* InAsO4 (space group I41/amd, No. 141), at T = 300 K: r2SCAN meta-GGA upper cut-off frequency enclosing 50% of the integrated spectral thermal conductivity κ(ω) 78 cm^-1, upper cut-off frequency enclosing 90% of the integrated spectral thermal conductivity κ(ω) 185 cm^-1
* Tm2Cu2In (space group P4/mbm): r2SCAN meta-GGA vib. free energy (50 K) 20 meV atom⁻¹, vib. free energy (100 K) 13 meV atom⁻¹, vib. free energy (200 K) -14 meV atom⁻¹, vib. free energy (298 K) -52 meV atom⁻¹, vib. free energy (600 K) -216 meV atom⁻¹, vib. free energy (1000 K) -492 meV atom⁻¹
* henmilite (Ca2Cu[B(OH)4]2(OH)4): r2SCAN meta-GGA atomic volume 8.4 Å3/atom
* Ag2InAlO4 (space group P-3m1, No. 164): r2SCAN meta-GGA formation energy -1.62 eV atom⁻¹
* CrHPO3·2H2O (space group P212121, No. 19): HSE06 hybrid DFT clamped-ion dielectric permittivity ε(∞) 2.51, n 1.59, refractive index anisotropy (Δn) 0.007, reflectivity below the band gap 0.051, electronic polarizability 9.32 Å³ per formula unit
* Cu2MgSiSe3S (space group Cm): r2SCAN meta-GGA vib. free energy (50 K) 36 meV atom⁻¹, vib. free energy (100 K) 32 meV atom⁻¹, vib. free energy (200 K) 13 meV atom⁻¹, vib. free energy (298 K) -16 meV atom⁻¹, vib. free energy (600 K) -146 meV atom⁻¹, vib. free energy (1000 K) -377 meV atom⁻¹
* FeIn2O4 (space group I41/amd), at 600 K: r2SCAN+U frequency at which the normalised accumulated lattice thermal conductivity for 100 nm crystallites reaches 50% 65 cm^-1, frequency at which the normalised accumulated lattice thermal conductivity for 100 nm crystallites reaches 90% 195 cm^-1
* CaFe2O4-type BaGd2O4: r2SCAN meta-GGA root-mean-square displacement of Ba along one axis at 0 K 0.036 Å, root-mean-square displacement of Gd along one axis at 0 K 0.031 Å, root-mean-square displacement of O along one axis at 0 K 0.059 Å